Computed values

With DD-PBE0 on HSE06 geometries, we obtain for a titanium atom occupying a lanthanum lattice site (Ti(La)) in A-lanthanum oxide (charge 0, spin 1/2, about Cs symmetry, nucleus: La with 7 O at 2.34 to 2.73 Å, 3.42 Å from the atom with the most spin, mean of 2 alike) (remark: hardly checked against measurements for such a metal; the isotropic part lacks core polarization) a ¹³⁹La isotropic hyperfine coupling constant of 1.86 MHz and an anisotropic ¹³⁹La hyperfine coupling constant b (A∥ = a + 2b) of -0.12 MHz.
Calculations on a lanthanum atom occupying a zirconium lattice site next to hydrogen in an interstitial position (La(Zr)–H(i)) in HZO (space group #7) (polar orthorhombic phase, Hf and Zr in alternate (001) planes, charge +1, spin 1/2, about C1 symmetry, nucleus: La with 8 O at 2.30 to 2.91 Å and 1 H at 2.92 Å, part of the defect, 2.31 Å from the atom with the most spin) with r2SCAN on HSE06 geometries (remark: a lower, rearranged state exists; the isotropic part lacks core polarization) yield a ¹³⁹La isotropic hyperfine coupling constant of 138 MHz and an anisotropic ¹³⁹La hyperfine coupling constant b (A∥ = a + 2b) of 52.0 MHz.